At the optB88-vdW//rev-vdW-DF2 level, the decomposition of surface-bound CH3CH2I to surface-bound CH3CHI and H on Ir(111) with 11.6 coadsorbed F atoms per nm² (slab cell with a surface area of 1.03 nm²) (remark: the same calculation in rev-vdW-DF2 missed its lab check on clean surfaces' barriers) shows a reaction barrier measured from the adsorbed reactant of 0.86 eV, a reverse barrier height, Eb,rev, from products at infinite separation on the surface of 0.83 eV and a transition-state destabilization relative to the clean surface, both energies referenced to the gas (positive = less stable) of -1.30 eV.

At the rev-vdW-DF2 level, the splitting of surface-bound SiHCl3 into adsorbed SiHCl2 and one chlorine adatom on the silicon-terminated (112) face of tetragonal MoSi2 precovered with 6.5 bromine atoms per square nanometer (slab cell with a surface area of 1.24 nm²) (remark: this method missed its lab check on clean surfaces' barriers; the surface itself rearranges; the layer rearranges into a lower form than its reference; the layer has a lower arrangement that the search missed; the barrier may be too high, as the path starts above the reactants' lowest state; counts from the reactant's rearranged layer; the top may be too high, as its layer is in a higher form than the reactant's) shows a reaction barrier measured from the adsorbed reactant of 2.16 eV.